Computed values

Q: What does DFT (r2SCAN) give for F on O's site in amorphous In-Ga oxide (In:Ga = 2:1) (charge +1, as a fluoride ion, with F bonded to Ga at 2.14 Å, In at 2.17 Å, In at 2.19 Å) (remark: a learned potential made the glass)?
A: The wavenumber of the highest harmonic normal mode of the defect in a frozen host is 386 cm⁻¹ and the Bader charge on that F atom is -0.81 e.

Task: estimate the DFT (r2SCAN) result for interstitial chlorine in amorphous indium gallium zinc oxide (In:Ga:Zn = 1:2:1) (charge -1, as a chloride ion, with Cl bonded to Zn at 2.27 Å, Zn at 2.57 Å) (remark: a learned potential made the glass).
Answer: wavenumber of the highest harmonic normal mode of the defect in a frozen host 287 cm⁻¹ and Bader charge on that Cl atom -0.68 e

Q: What does DFT (r2SCAN) give for interstitial F in amorphous Ga-Zn-O with an Ga/Zn atomic ratio of 1/1 (q = -1, fluoride, d(F–Ga) = 1.85 Å, d(F–Zn) = 2.06 Å) (remark: a learned potential made the glass)?
A: The wavenumber of the highest harmonic normal mode of the defect in a frozen host is 480 cm⁻¹ and the Bader charge on that F atom is -0.79 e.